First-principles data

Task: estimate the r2SCAN+rVV10 result for the reaction Si-C + CH3OH → Si-OCH3 + H-C of one molecule with one Si-C bond in H-free amorphous silicon oxycarbide with 9 at.% C (Si$_{42}$C$_{10}$O$_{64}$ model) (at one 1.93 Å bond picked as typical, with the attacked Si bonded to 2 O and 2 C, and the leaving C to 4 Si at angles of 109°, 113° and 117° to the bond, with the molecule beside it, before it reacts) (remark: the glass is a bond-switching model; other bonds change too).
Answer: r(Si_attacked–C_leaving) 1.93 Å, distance between the attacked Si and the O of the molecule 4.05 Å, distance between the O of the molecule and the transferred H 0.97 Å and leaving C–transferred H separation 5.26 Å